First-principles data

Within rev-vdW-DF2, the decomposition of surface-bound H₂ to 2 surface-bound hydrogen atoms on Ru(101̄5) already carrying 14.8 H per nm² (slab cell with a surface area of 1.35 nm²) (remark: this method missed its lab check on clean surfaces' barriers; an adsorbed state may be short-lived; it may split as it lands; the layer has a lower arrangement that the search missed) is found to have an activation barrier from the adsorbed reactant of 0.07 eV.

Within optB88-vdW//rev-vdW-DF2, the dissociation of adsorbed N₂H₄ into adsorbed NH₂NH and H on CH₂CHCHCH₂-precovered Mo(110) (1.8 CH₂CHCHCH₂ per nm²) (slab cell with a surface area of 1.12 nm²) (remark: the same calculation in rev-vdW-DF2 missed its lab check on clean surfaces' barriers; the layer has a lower arrangement that the search missed) is found to have an activation barrier from the adsorbed reactant of 0.52 eV, a reverse activation barrier from the separately adsorbed products of 1.85 eV and an energy of the transition state less that on the clean surface, both relative to the gas of 0.23 eV.

Within RPBE//rev-vdW-DF2, the dissociation of adsorbed CCO into adsorbed C2 and O on CHC-precovered Rh(111) (3.0 CHC per nm²) (slab cell with a surface area of 1.01 nm²) is found to have an activation barrier from the adsorbed reactant of 3.07 eV, a reverse activation barrier from the separately adsorbed products of 1.49 eV and an energy of the transition state less that on the clean surface, both relative to the gas of 0.21 eV.

the elementary step *AlH(N(CH₃)₂) → *AlH + *N(CH₃)₂ on the Al termination of Ni₂Al₃(101̄1) was studied in rev-vdW-DF2 (remark: this method missed its lab check), where its activation barrier from the adsorbed reactant equals 0.67 eV.

the reaction Cu(P(CH3)3)(Cp)* → Cu(P(CH3)3)* + (Cp)* on Al/Cu-terminated θ-CuAl2(101) was studied in RPBE//rev-vdW-DF2 (remark: a bond is so stretched that an adsorbate may be little more than its pieces; the saddle has no imaginary mode on a rigid slab), where its activation barrier from the adsorbed reactant equals 0.10 eV.

the reaction Ir(CH2CHCHCH2)(Cp)* → Ir(Cp)* + CH2CHCHCH2* on Ir(111) precovered with 7.4 O per nm² (slab cell with a surface area of 1.61 nm²) was studied in r²SCAN+rVV10//rev-vdW-DF2 (remark: the same calculation in rev-vdW-DF2 missed its lab check on clean surfaces' barriers; DFT didn't follow the whole path), where its activation barrier from the adsorbed reactant equals 1.04 eV and its energy of the transition state relative to the gas-phase reactant equals -0.44 eV.

Al(CH₃)F₂* splitting into AlF₂* and CH₃* on the (110) facet of D0₂₃-ZrAl₃, Al-terminated was studied in r²SCAN+rVV10//rev-vdW-DF2 (remark: the same calculation in rev-vdW-DF2 missed its lab check; the top lies below the separated reactants or products), where its activation barrier from the adsorbed reactant equals 0.44 eV and its energy of the transition state relative to the gas-phase reactant equals -1.82 eV.

the reaction Ru(tmm)(CO)2* → Ru(tmm)(CO)* + CO* on Al/Ru-terminated RuAl(110) (tmm: trimethylenemethane) was studied in optB88-vdW//rev-vdW-DF2 (remark: the same calculation in rev-vdW-DF2 missed its lab check), where its activation barrier from the adsorbed reactant equals 0.22 eV.